{"formula": "Ho₅Th₃Ir₂Al₂", "sg": "F-43m", "xc": "r²SCAN", "shear modulus μ [GPa]": 26, "modulus of elasticity [GPa]": 71}
{"formula": "MgBeAl₂Si₂N₆", "sg": "Pc", "xc": "r²SCAN", "shear modulus μ [GPa]": 132, "modulus of elasticity [GPa]": 326}
{"formula": "Zr₂O₂SeS", "sg": "P2₁", "xc": "r2SCAN+rVV10", "shear modulus μ [GPa]": 57, "modulus of elasticity [GPa]": 150}
{"formula": "Sn7Nb4O24", "sg": "P2/m", "xc": "r²SCAN", "shear modulus μ [GPa]": 85, "modulus of elasticity [GPa]": 219}
{"formula": "Y₂ScSi₂", "sg": "Immm", "xc": "r²SCAN", "shear modulus μ [GPa]": 61, "modulus of elasticity [GPa]": 147}
{"formula": "CuPt₇Sn₈Te₈", "sg": "P1", "xc": "r2SCAN+rVV10", "shear modulus μ [GPa]": 54, "modulus of elasticity [GPa]": 138}
{"formula": "SrRu₂P₂", "sg": "I4/mmm", "xc": "r²SCAN", "shear modulus μ [GPa]": 54, "modulus of elasticity [GPa]": 138}
{"formula": "K4Li2Ba3Mg3H18", "sg": "P-3m1", "xc": "r²SCAN", "shear modulus μ [GPa]": 18, "modulus of elasticity [GPa]": 44}
{"formula": "TlIn₂Ga₂O₆(AsO₄)", "sg": "R-3", "xc": "r2SCAN+rVV10", "shear modulus μ [GPa]": 61, "modulus of elasticity [GPa]": 162}
{"formula": "Ti₃NbGaGe₇", "sg": "Pmm2", "xc": "r²SCAN", "shear modulus μ [GPa]": 85, "modulus of elasticity [GPa]": 206}
{"formula": "Sc₆FePd₂", "sg": "P-62m", "xc": "r²SCAN", "shear modulus μ [GPa]": 19, "modulus of elasticity [GPa]": 53}
{"formula": "PbVO₃(OH)", "sg": "P-1", "xc": "r2SCAN+rVV10", "shear modulus μ [GPa]": 13, "modulus of elasticity [GPa]": 32}
{"formula": "Na2LiY2B3N6", "sg": "Pn-3m", "xc": "r²SCAN", "shear modulus μ [GPa]": 54, "modulus of elasticity [GPa]": 138}
{"formula": "CuIn₅Te₈", "sg": "P-42m", "xc": "r2SCAN+rVV10", "shear modulus μ [GPa]": 16, "modulus of elasticity [GPa]": 41}
{"formula": "La3TaN4", "sg": "C2/m", "xc": "r²SCAN", "shear modulus μ [GPa]": 88, "modulus of elasticity [GPa]": 220}
{"formula": "RaZnAlSbTe₂", "sg": "P222₁", "xc": "r2SCAN+D4", "shear modulus μ [GPa]": 23, "modulus of elasticity [GPa]": 58}
{"formula": "L10 FeNi", "sg": "P4/mmm", "xc": "r²SCAN", "shear modulus μ [GPa]": 83, "modulus of elasticity [GPa]": 219}
{"formula": "Gd4Al2O9", "sg": "P21/c", "xc": "r²SCAN", "shear modulus μ [GPa]": 65, "modulus of elasticity [GPa]": 167}
{"formula": "Mn3Fe2Ge2Si", "sg": "Ibam", "xc": "r²SCAN", "shear modulus μ [GPa]": 65, "modulus of elasticity [GPa]": 170}
{"formula": "Li₂SO₄ (dilithium sulfate)", "sg": "Fd-3m", "xc": "r²SCAN", "shear modulus μ [GPa]": 45, "modulus of elasticity [GPa]": 114}
{"formula": "Zr₄Nb₄Si₈Sb₄Se₃S", "sg": "P4mm", "xc": "PBEsol", "shear modulus μ [GPa]": 96, "modulus of elasticity [GPa]": 233}
{"formula": "Co₈Au", "sg": "I4/mmm", "xc": "r²SCAN", "shear modulus μ [GPa]": 92, "modulus of elasticity [GPa]": 239}
{"formula": "Na2LiSi3B3", "sg": "P63/mcm", "xc": "r²SCAN", "shear modulus μ [GPa]": 49, "modulus of elasticity [GPa]": 120}
{"formula": "TiV₂C₃", "sg": "C2/m", "xc": "r²SCAN", "shear modulus μ [GPa]": 220, "modulus of elasticity [GPa]": 531}